With HSE06 hybrid DFT, we obtain for tetragonal Ta2Si in I4/mcm (r2SCAN-relaxed structure) an average Fermi velocity of 5.41 ×10⁵ m/s.
With r2SCAN + spin-orbit coupling, we obtain for HfPdGa in P-62c (r2SCAN structure) an average Fermi velocity of 2.68 ×10⁵ m/s.
With LAK, we obtain for tetragonal Pt2CaGe2 in P4/nmm (r2SCAN-relaxed structure) an average Fermi velocity of 6.76 ×10⁵ m/s.
With r2SCAN + spin-orbit coupling, we obtain for tetragonal CoLaGe3 in I4mm (r2SCAN-relaxed structure) an average Fermi velocity of 5.21 ×10⁵ m/s.
With HSE06 hybrid DFT, we obtain for cubic SnCdLi2 in Fm-3m (r2SCAN-relaxed structure) (remark: the lattice has imaginary phonons at 295 K in one or more functionals) an average Fermi velocity of 11.4 ×10⁵ m/s.
Calculations on β-brass (CuZn) in Pm-3m (r2SCAN structure) with DFT (PBEsol) yield an average Fermi velocity of 13.6 ×10⁵ m/s.
With HSE06 hybrid DFT, we obtain for digenite (Cu9S5) (r2SCAN-relaxed structure) an average Fermi velocity of 3.77 ×10⁵ m/s.
With r2SCAN + spin-orbit coupling, we obtain for orthorhombic BiCu in Pmma (relaxed using the r2SCAN functional, b the shortest axis and c the longest) (remark: without dispersion, so weakly bound layers or chains may lie too far apart) an average Fermi velocity of 8.16 ×10⁵ m/s.
With LAK, we obtain for rhombohedral Ga7Cs in R-3m (r2SCAN-relaxed structure) an average Fermi velocity of 6.04 ×10⁵ m/s.
With r2SCAN meta-GGA, we obtain for C14 Laves phase Na2Cs (r2SCAN-relaxed structure) an average Fermi velocity of 5.62 ×10⁵ m/s.
Calculations on hexagonal Rh3La in P63/mmc (r2SCAN-relaxed structure) with r2SCAN + spin-orbit coupling yield an average Fermi velocity of 3.28 ×10⁵ m/s.
With r2SCAN meta-GGA, we obtain for hexagonal NiLaSb in P63/mmc (r2SCAN-relaxed structure) an average Fermi velocity of 3.99 ×10⁵ m/s.
Calculations on orthorhombic GaNi2Y2 in Immm (r2SCAN-optimized geometry with lattice parameters a < b < c) with r2SCAN + spin-orbit coupling yield an average Fermi velocity of 4.58 ×10⁵ m/s.
With DFT (PBEsol), we obtain for tetragonal Os2SrP2 in I4/mmm (r2SCAN-relaxed structure) an average Fermi velocity of 5.23 ×10⁵ m/s.
Calculations on hexagonal Pt3La7 in P63mc (r2SCAN-relaxed structure) with LAK yield an average Fermi velocity of 2.16 ×10⁵ m/s.
Calculations on B32 ZnLi (r2SCAN-relaxed structure) with HSE06 hybrid DFT yield an average Fermi velocity of 12.4 ×10⁵ m/s.
Calculations on α-Bi2Pt (r2SCAN-optimized geometry with lattice parameters a < b < c) with HSE06 hybrid DFT (remark: without dispersion, so weakly bound layers or chains may lie too far apart) yield an average Fermi velocity of 6.08 ×10⁵ m/s.
Calculations on orthorhombic RhNbP in Pnma (relaxed using the r2SCAN functional, b the shortest axis and c the longest) with r2SCAN meta-GGA yield an average Fermi velocity of 3.09 ×10⁵ m/s.
With LAK, we obtain for LaTe3 in Cmcm (r2SCAN structure, axes a < c < b) (remark: without dispersion, so weakly bound layers or chains may lie too far apart) an average Fermi velocity of 15.3 ×10⁵ m/s.
Calculations on orthorhombic CuSe in Cmcm (r2SCAN-optimized geometry with lattice parameters a < b < c) with r2SCAN + spin-orbit coupling yield an average Fermi velocity of 5.14 ×10⁵ m/s.
With DFT (PBEsol), we obtain for orthorhombic SnNiY in Pnma (relaxed using the r2SCAN functional, b the shortest axis and c the longest) an average Fermi velocity of 4.12 ×10⁵ m/s.
Calculations on orthorhombic PbSr2Ge2 in Cmmm (r2SCAN cell and atomic positions, with b > c > a) with HSE06 hybrid DFT yield an average Fermi velocity of 8.94 ×10⁵ m/s.
With LAK, we obtain for rock-salt ScP (r2SCAN-relaxed structure) an average Fermi velocity of 6.95 ×10⁵ m/s.
Calculations on tetragonal MoTaN in P4/nmm (r2SCAN-relaxed structure) with r2SCAN meta-GGA (remark: the lattice has imaginary phonons at 295 K in one or more functionals) yield an average Fermi velocity of 8.17 ×10⁵ m/s.
With r2SCAN + spin-orbit coupling, we obtain for cubic TlMgLi2 in Fm-3m (r2SCAN-relaxed structure) an average Fermi velocity of 9.94 ×10⁵ m/s.
Calculations on hexagonal PbCaLi in P-6m2 (r2SCAN-relaxed structure) with LAK yield an average Fermi velocity of 5.02 ×10⁵ m/s.
With HSE06 hybrid DFT, we obtain for rhombohedral Sn4P3 in R-3m (r2SCAN-relaxed structure) an average Fermi velocity of 9.69 ×10⁵ m/s.
With LAK, we obtain for cubic IrLaSi in P213 (r2SCAN-relaxed structure) an average Fermi velocity of 4.59 ×10⁵ m/s.
Calculations on distorted 1T-NbTe2 (crystal structure from r²SCAN, cell edges b, c, a in order of increasing length) with DFT (PBEsol) (remark: without dispersion, so weakly bound layers or chains may lie too far apart) yield an average Fermi velocity of 3.43 ×10⁵ m/s.
With r2SCAN + spin-orbit coupling, we obtain for ZrB12 in Fm-3m (r2SCAN structure) an average Fermi velocity of 11.8 ×10⁵ m/s.
Calculations on tetragonal MoRh2O6 in P42/mnm (r2SCAN-relaxed structure) with DFT (PBEsol) (remark: it has a gap, or nearly one, in some functional, so may be no metal) yield an average Fermi velocity of 1.55 ×10⁵ m/s.
Calculations on orthorhombic CdPd2Ca2 in Immm (r2SCAN-optimized geometry with lattice parameters a < b < c) with HSE06 hybrid DFT yield an average Fermi velocity of 9.24 ×10⁵ m/s.